First-principles data

Boltzmann transport with scattering in proportion to the density of states (r2SCAN's bands fitted to HSE06's, with spin-orbit coupling) run on CdS [P6222] finished: Seebeck coefficient at 600 K and a hole concentration of 10²¹ cm⁻³ with a scattering rate proportional to the density of states = -48 μV K⁻¹